zinc-blende cadmium selenide (F$\bar{4}$3m, No. 216) by PET-OMAD-S (machine-learned potential) => polycrystalline longitudinal sound velocity 3.539 km/s, isotropic aggregate V$_S$ 1.611 km/s, elastic Debye temperature θ$_D$ 177.7 K; vs expt.: CdSe (P63mc): longitudinal speed of sound = 3.86 km/s (single crystal, 300 K, piezoelectrically active mode), transverse speed of sound = 1.54 km/s (single crystal, 300 K, piezoelectrically active shear mode), Debye temperature = 181 K
NaLi$_2$Sb (P6$_3$mc, No. 186) by LDA => polycrystalline longitudinal sound velocity 4.243 km/s, isotropic aggregate V$_S$ 2.562 km/s, elastic Debye temperature θ$_D$ 303.0 K
A15 Mo$_3$Al (Pm$\bar{3}$n, No. 223) by PET-OMat-S (machine-learned potential) => polycrystalline longitudinal sound velocity 6.301 km/s, isotropic aggregate V$_S$ 3.359 km/s, elastic Debye temperature θ$_D$ 450.5 K
SiGe3N4O2 (P1) by PBE => polycrystalline longitudinal sound velocity 6.454 km/s, isotropic aggregate V$_S$ 3.898 km/s, elastic Debye temperature θ$_D$ 536.2 K
Hf$_2$SnGeO$_8$ (Immm, No. 71) by r2SCAN => polycrystalline longitudinal sound velocity 6.766 km/s, isotropic aggregate V$_S$ 3.674 km/s, elastic Debye temperature θ$_D$ 538.5 K
Na$_2$BiSbO$_4$ (C2, No. 5) by PBE => polycrystalline longitudinal sound velocity 3.363 km/s, isotropic aggregate V$_S$ 1.919 km/s, elastic Debye temperature θ$_D$ 251.6 K
Cd$_6$SeS$_5$ (Cm, No. 8) by PBEsol => polycrystalline longitudinal sound velocity 4.063 km/s, isotropic aggregate V$_S$ 1.856 km/s, elastic Debye temperature θ$_D$ 212.3 K
Al$_3$Ga$_3$As$_2$Sb$_4$ (C222, No. 21) by PET-OMat-S (machine-learned potential) => polycrystalline longitudinal sound velocity 4.488 km/s, isotropic aggregate V$_S$ 2.624 km/s, elastic Debye temperature θ$_D$ 285.6 K
BeCdSn$_2$P$_4$ (I$\bar{4}$, No. 82) by r2SCAN+D3(BJ) => polycrystalline longitudinal sound velocity 5.363 km/s, isotropic aggregate V$_S$ 3.036 km/s, elastic Debye temperature θ$_D$ 357.7 K
In2Ga4AsP5 (Cm) by SevenNet-l3i5 (machine-learned potential) => polycrystalline longitudinal sound velocity 4.987 km/s, isotropic aggregate V$_S$ 2.863 km/s, elastic Debye temperature θ$_D$ 332.5 K
In2Ga3AlSb5As (Cm) by MACE-MPA-0+D3(BJ) (machine-learned potential) => polycrystalline longitudinal sound velocity 3.956 km/s, isotropic aggregate V$_S$ 2.097 km/s, elastic Debye temperature θ$_D$ 225.6 K
rock-salt indium nitride by LAK => polycrystalline longitudinal sound velocity 5.999 km/s, isotropic aggregate V$_S$ 3.438 km/s, elastic Debye temperature θ$_D$ 483.1 K; vs expt.: InN (P63mc): Debye temperature = 660 K (298 K)